[transition-state theory on r2SCAN+rVV10] otherwise H-covered Si(001)-2×1, with one Ga atom in the nearest like top site that isn't bonded to the site, reaction Si2H6(g) → SiH3* + SiH3* (dissociative adsorption) at the two atoms of one dimer (bare Si and bare Si), no H on Ga, 2.36 nm² cell (remark: this method missed its lab check on barriers): log10 r (r in s⁻¹ per free site), from the gas phase at 1 Torr and 400 °C = 1.4, log10 r (r in s⁻¹ per free site), from the gas phase at 1 Torr and 600 °C = 1.6, log10 r (r in s⁻¹ per free site), from the gas phase at 1 Torr and 800 °C = 1.8, log10 r (r in s⁻¹ per free site), from the gas phase at 1 Torr and 1000 °C = 1.9, log k (base 10, s⁻¹) referenced to the adsorbed state, T = 400 °C = 8.0, log k (base 10, s⁻¹) referenced to the adsorbed state, T = 600 °C = 9.0
[r²SCAN] amorphous InGaZnO4 (cooled at 3 K/ps), O atom (neighbours Ga at 1.83 Å (which has 4 O), In at 2.20 Å (5 O), In at 2.26 Å (6 O), In at 2.42 Å (6 O); 3.34 Å from the defect) at an O vacancy (charge +1; the missing O was bonded to 2 In and 1 Ga; nearest metals In at 2.0 Å, Ga at 2.0 Å, In at 2.1 Å, Ga at 3.3 Å and Zn at 3.5 Å) (remark: a learned potential made the glass; it may ionize in a larger cell; this form is never the stable one in HSE06): Ns↑ − Ns↓ in the atom's PAW sphere = 0.005 electrons, p spin population ρp inside the atom's PAW sphere = 0.044 electrons
[binary-encounter-Bethe (BEB) theory on Hartree-Fock orbitals with an ωB97M-V threshold] gaseous OsMe3, name: trimethylosmium (remark: not checked against measurements; Hartree-Fock's electronic state may differ from DFT's): peak electron-impact TICS = 16.1 Å², electron energy E_max at peak ionization cross section = 70 eV
[r2SCAN+rVV10//rev-vdW-DF2] bond scission in C₂H₆* yielding C₂H₅* + H* on hexagonal MoSi₂(101̄1) terminated by Si atoms (remark: not checked against measurements): energy change of the surface reaction, each species adsorbed on its own = -0.51 eV
[B2GP-PLYP-D3(BJ)//ωB97X-D3(BJ)] gas-phase ion-pair dissociation e⁻ + AlF(OH)₂ → Al(OH)₂⁺ + F⁻ + e⁻ (remark: not checked against measurements; a structure keeps a stray imaginary mode): thermochemical reaction threshold ΔE(0 K) = 10.59 eV
[HSE06 on r2SCAN geometries] a-InGaO (In:Ga = 1:1), O atom (bonded to 1 In and 2 Ga; 3.66 Å from the defect) at interstitial H (charge -1; as H on metal; nearest metals In at 1.8 Å, Ga at 2.3 Å, Ga at 2.9 Å, In at 3.0 Å and Ga at 3.2 Å) (remark: such values missed their lab check; a learned potential made the glass; usually not the lowest form at this charge): ¹⁷O C_Q = 5.47 MHz
[r²SCAN] amorphous mixed oxide of indium, gallium and zinc in the atomic proportions 2:1:2, O atom (bonded to 1 Ga and 3 Zn; 2.95 Å from the defect) at an O vacancy holding one H (charge +1; as H on metal; the missing O was bonded to 1 In, 1 Ga and 2 Zn; nearest metals Zn at 2.0 Å, Zn at 2.0 Å, Ga at 2.2 Å, In at 2.9 Å and Zn at 3.1 Å) (remark: such values missed their lab check; a learned potential made the glass; includes a lasting rearrangement of the glass): ¹⁷O C_Q = -2.37 MHz, quadrupolar asymmetry = 0.69
[HSE06] 4H-carborundum, complex of an O substitutional on C and a C vacancy (O(C)–V(C)), lowest-energy structure taken separately for each charge (remark: not checked against measurements): relaxation volume ΔV_rel of the 0 charge state = -1.7 Å3, rate of change of formation energy with (001) in-plane biaxial tensile strain at charge 0 = 248 meV/%, dE_f/dε for uniaxial stress ∥ [100] (ε > 0 in tension, q = 0, min. over orientations) = -69 meV/%, strain sensitivity of the defect formation energy under [100] uniaxial tensile stress, signed maximum over orientations (q = 0) = 182 meV/%
[r2SCAN-D4/SMD//B3LYP-D4 with 12 explicit outer waters] the aqueous equilibrium [Ni(H2O)6]²⁺ + C4H4O5²⁻ ⇌ [Ni(C4H4O5)(H2O)5] + H2O, ligand, in any protonation state: L-malate (remark: the same calculation in ωB97M-V/SMD missed its lab check; the method's mean absolute error on like measurements is 1.9 log units): log10 of the complex formation constant at 25 °C = 8.7
[r2SCAN with a full core hole] amorphous mixed oxide of indium, gallium and zinc in the atomic proportions 2:2:1, O atom (neighbours In at 2.07 Å (which has 5 O), In at 2.09 Å (6 O), In at 2.12 Å (6 O)), melt-quench model no. 2, without defects, 1 eV smearing, energy calibration from the experimental ZnO peak position (remark: such values missed their lab check; a learned potential made the glass): O K-edge absorption onset at a cross section of 0.25 Mb = 531.22 eV, E_centroid (O K-edge XAS, 528–548 eV) = 538.25 eV, 1st peak energy in O K-XANES (of 4 peaks) = 533.2 eV, O K-edge photoabsorption peak location (no. 2 of 4) = 536.9 eV, E_peak (O K-edge absorption, peak 3 of 4) = 539.3 eV, O K-edge XANES peak energy (peak 4 of 4) = 546.6 eV
[RPBE on rescaled rev-vdW-DF2 geometries] one chlorine atom incorporated on the cobalt sublattice of CoAl at 4.1 Å below the Al/Co-terminated (110) face (remark: the same calculation in rev-vdW-DF2 missed its lab check on pure metals): substitutional defect formation energy E_f (Cl source: gaseous HCl − ½ H₂, Co sink: ferromagnetic solid Co) = 5.34 eV
[LAK] YRuSi in Pnma, r2SCAN structure, axes b < a < c: ballistic-limit conductance per cross-sectional area, current crossing the (001) plane = 0.432 ×10¹⁵ S/m², ballistic-limit conductance per cross-sectional area, current crossing the (100) plane = 0.306 ×10¹⁵ S/m², ballistic-limit conductance per cross-sectional area, current crossing the (010) plane = 0.542 ×10¹⁵ S/m², ballistic-limit conductance per cross-sectional area, current crossing the (110) plane = 0.488 ×10¹⁵ S/m², ballistic-limit conductance per cross-sectional area, current crossing the (101) plane = 0.372 ×10¹⁵ S/m², ballistic-limit conductance per cross-sectional area, current crossing the (011) plane = 0.521 ×10¹⁵ S/m²